Simulation summary

## clean nickel (111) surface, ordered monolayer of the thiol C12H26S (R-SH → RS* + ½ H2, R = dodecyl)
BEEF-vdW on rev-vdW-DF2 geometries results
remark: this kind of calculation missed its lab check; at one density or more, not fully relaxed
packing density with the lowest energy per molecule (out of 3.85, 4.81 and 5.5): 4.81 molecules/nm²